Computed values

r²SCAN run on Mg3ZnS4 [R-3m] finished: formation energy from the elements = -1.44 eV/atom
r²SCAN run on Al4Ir3Pt [P4/mmm, #123] finished: formation energy from the elements = -1.02 eV/atom
r²SCAN run on Cr4TiV [F-43m, #216] finished: formation energy from the elements = 0.14 eV/atom
LDA run on Hg3STe2 [Cc, #9] finished: formation energy from the elements = -0.18 eV/atom
optB86b-vdW run on Ta2SiGe3 [P3m1] finished: formation energy from the elements = 0.75 eV/atom
WC run on CaS5Sr4 [I4/mmm, #139] finished: formation energy from the elements = -2.36 eV/atom
r²SCAN run on GaGeLa [P6/mmm, #191] finished: formation energy from the elements = -0.81 eV/atom
HSE run on AlGeTa4 [I422, #97] finished: formation energy from the elements = -0.37 eV/atom
r²SCAN run on Al4Ba2Ca2Ga3In [I4mm, #107] finished: formation energy from the elements = -0.43 eV/atom
r²SCAN run on Cs2NbO6Ta [Imm2, #44] finished: formation energy from the elements = -2.65 eV/atom
GGA-PBEsol run on Ga2In5N7 [I-4m2, #119] finished: formation energy from the elements = -0.12 eV/atom
r²SCAN+SOC run on CuInSnTe4 [I-4, #82] finished: formation energy from the elements = -0.28 eV/atom
r²SCAN+rVV10 run on AlN2Nb [I41/amd, #141] finished: formation energy from the elements = -1.19 eV/atom
rMS-RPBEl run on Ag3Te8Y3Zr [R-3m, #166] finished: formation energy from the elements = -0.87 eV/atom
optB88-vdW run on SeTeTi [P63mc, #186] (remark: doubtful: it includes the strain energy of another functional's geometry) finished: formation energy from the elements = -0.94 eV/atom
HSE run on RhRu7 [P-6m2, #187] (remark: doubtful: it includes the strain energy of another functional's geometry) finished: formation energy from the elements = 0.00 eV/atom
BEEF-vdW run on La3Sn [I4/mmm] finished: formation energy from the elements = -0.44 eV/atom
GGA-PBEsol run on HfHg3Ti2 [P4/mmm, #123] finished: formation energy from the elements = -0.11 eV/atom
RPA@r²SCAN run on F6MgSn [C2/m, #12] finished: formation energy from the elements = -3.10 eV/atom
GGA-PBEsol run on LaScP2 [R-3m] finished: formation energy from the elements = -1.50 eV/atom
GGA-PBEsol run on N3Ti2Zr [P4/mmm, #123] finished: formation energy from the elements = -1.86 eV/atom
vdW-DF2 run on TaW4Ti [Cmm2] finished: formation energy from the elements = -0.01 eV/atom
rVV10 run on AsPd5Sn [P4/mmm, #123] finished: formation energy from the elements = -0.39 eV/atom
RPA@r²SCAN run on AsClS [P21/m, #11] finished: formation energy from the elements = -0.42 eV/atom